Calculated properties

Crystal	Symmetry	Case	Method	Remark	Result	measured
CaS3	#41	on the lattice of SrS3	HSE06	-	theoretical bandgap 2.09 eV	-
Rh2CoAl4	#166	-	MACE-MPA-0 (machine-learned potential)	-	mean atomic volume 14.4 Å3/atom	-
Ta2Ti2GeSi	#99	on the lattice of Zr2Ti2GeSi	rSCAN	-	near-Fermi-level density of states (DOS, window half-width ≈ 0.2 eV) 0.734 states/eV per atom	-
PNO2F6	Cmmm	at 2 GPa	HISS	-	theoretical bandgap 6.64 eV	-
Li7TaO6	#146	-0.75% biaxial strain in the (11-20) plane	r2SCAN+SOC	-	mean atomic volume 9.1 Å3/atom	-
TaPd	#123	-	SG4	-	mean atomic volume 15.8 Å3/atom	-
V2Pd2C	#166	-	r²SCAN	-	near-Fermi-level density of states (DOS, window half-width ≈ 0.2 eV) 0.975 states/eV per atom; Drude plasma energy ħω_p averaged over directions 4.725 eV; intraband plasma energy for polarisation parallel to the basal plane 5.478 eV; free-carrier plasma energy in the c direction 2.641 eV; (ρλ)_avg over directions 7.945 10⁻¹⁶ Ω m²; (ρλ)_ab 6.215 10⁻¹⁶ Ω m²	-
YPdIn	P-62m	-	r²SCAN	-	near-Fermi-level density of states (DOS, window half-width ≈ 0.4 eV) 0.574 states/eV per atom; maximum phonon frequency at Γ (simulation cell) 168.4 cm-1	-
TaCr2	Fd-3m	+1.5% biaxial strain in the (111) plane	PET-OMat-S (machine-learned potential)	-	lowest ω_opt(Γ) (< 0 if imaginary) 144.4 cm-1	-
CaLa2GeN	#123	-	PET-MAD-S 1.6 (machine-learned potential)	-	lowest ω_opt(Γ) (< 0 if imaginary) 52.93 cm-1	-
KNaPH	#156	-	r2SCAN+D3(BJ)-ATM	-	lowest ω_opt(Γ) (< 0 if imaginary) 86.61 cm-1; mean electronic dielectric constant ε∞ 4.254; directionally averaged long-wavelength refractive index 2.062	-
VWCN	#156	-	PET-OMat-S (machine-learned potential)	without LO-TO splitting	highest optical phonon frequency at Γ 713 cm-1	-
Ti3B2	#127	-	LDA	-	ΔEf -0.64 eV/atom	-
InGaAl2N4	R-3m	-1% uniaxial strain along [0001]	HSE06	-	theoretical bandgap 3.43 eV	-
GaAl2P3	#119	-2% biaxial strain in the (001) plane	HSE06	-	theoretical lowest direct bandgap 2.709 eV	-
LaScTe	#129	-	r²SCAN	-	mean atomic volume 28.1 Å3/atom	-
SrMgPtGe2	#119	-	GGA-PBEsol	-	mean atomic volume 20.1 Å3/atom	-
paramontroseite VO2	#62	+3.6% shear strain between [001] and [100]	HSE06	doubtful	theoretical bandgap 1.20 eV	unstrained VO2 (monoclinic): band gap = 0.7 eV (semiconducting phase below 68 C)
PtAgCuAl	#131	-	GGA-PBEsol	-	ΔEf -0.37 eV/atom	-
Cu4AlGaS6	Cm	+2.4% biaxial strain in the (001) plane	r2SCAN+D4	-	near-Fermi-level density of states (DOS, window half-width ≈ 0.4 eV) 0.524 states/eV per atom; strain energy 9.987 meV per atom; avg. in-plane stress (+ = tension) 3.686 GPa	-
RbSnSb	#160	-	WC	doubtful: the gap is so narrow that the bands may be inverted	hole effective mass (harmonic mean over directions) 0.199 m_e	-
ordered CdS0.5Te0.5	#31	-	rVV10	without LO-TO splitting	highest optical phonon frequency at Γ 256 cm-1	-
In2Ge2O7	Fd-3m	-	HSE06	-	theoretical bandgap 3.09 eV	In2Ge2O7 (C2/m): band gap = 4.43 eV
Sr3Se2Te	P-3m1	-	PET-OMat-S+D3(BJ) (machine-learned potential)	-	mean atomic volume 32.1 Å3/atom	-